Computed values

Task: estimate the rigid-ion Morse (force field) result for the (10-11) surface plane of zinc metagermanate ilmenite (16.5 Å film).
Answer: surface energy per unit area 1.86 J/m^2

Task: estimate the r²SCANh result for CuAgHgSiS4 in I-4.
Answer: energy relative to the composition-weighted average of Ag2HgSiS4 and Cu2HgSiS4 in their I-42m forms 3.254 meV/atom

Task: estimate the r²SCAN result for the (110) surface of Sn3Se4 in C2/m (11.5 Å film).
Answer: electron affinity (EA) 4.91 eV

Q: What does rev-vdW-DF2 give for La2MgGe2 in P4/mbm?
A: The density of electronic states g(E) within roughly 0.4 eV on either side of the Fermi level is 0.406 states/eV per atom.

Q: What does r²SCAN give for Pt6PdNiGe4 in Pm?
A: The isotropic aggregate VS is 1.290 km/s and the Debye temperature (elastic) is 175.8 K.

Q: What does PET-MAD-S 1.6 (machine-learned potential) give for TiCuNaF6 in P312?
A: The GH is 23.42 GPa, the Hill Young's modulus EH is 63.02 GPa, the frequency of the highest optical mode at Γ in the computed cell is 553.3 cm^-1, the isotropic Poisson ratio (VRH) is 0.345, the polycrystalline longitudinal sound velocity is 5.127 km/s and the isotropic aggregate VS is 2.491 km/s.

Task: estimate the r²SCAN+SOC result for the (100) surface plane of Cu2BaSi in Pmmn (6.2 Å film) (remark: doubtful: it includes the strain energy of another functional's geometry).
Answer: surface energy per unit area 0.90 J/m^2

Task: estimate the LDA result for InFe2Zr2 in P4/mbm.
Answer: density of electronic states g(E) within roughly 0.4 eV on either side of the Fermi level 1.065 states/eV per atom, spin polarisation near the Fermi level -22.22 % and highest spin magnetic moment among all atomic sites 1.498 Bohr magnetons

Q: What does MACE-MPA-0 (machine-learned potential) give for PbCaBa2Se4 in P2/m?
A: The bulk modulus B0 is 41 GPa.

Task: estimate the r²SCAN result for a (10-10)-cut slab of Ni5Mn (about 7 Å thick ({11-20} on the underlying hexagonal axes), with Pt for the outermost Ni).
Answer: density of electronic states g(E) within roughly 0.2 eV on either side of the Fermi level 1.030 states/eV per atom, spin polarisation near the Fermi level -55.94 % and highest spin magnetic moment among all atomic sites 3.703 Bohr magnetons

Q: What does HSE06 give for a Te-for-In substitution (TeIn) in wurtzite indium antimonide (5.56% Te) (remark: doubtful)?
A: The calculated occupied-unoccupied gap is 0.111 eV and the net spin magnetization integrated over the cell is 1 Bohr magnetons.

Task: estimate the HSE06 result for a (001) film of NiCu3 (about 13 Å thick ({10-10} on the underlying hexagonal axes), with In for the outermost Cu).
Answer: calculated band gap 0.00 eV